formula; space group; method; remark; result
Al2SnO4; Ama2; DFT-r2SCAN; signs depend on the cell's orientation; "electronic EO coefficient r51^el 0.31 pm/V; electronic EO coefficient r13^el 0.31 pm/V; electronic EO coefficient r23^el 0.22 pm/V; electronic EO coefficient r42^el 0.19 pm/V; electronic EO coefficient r33^el 0.85 pm/V"
RbPbIO6; #182; DFT-r2SCAN; signs depend on the cell's orientation; electronic EO coefficient r41^el 0.00 pm/V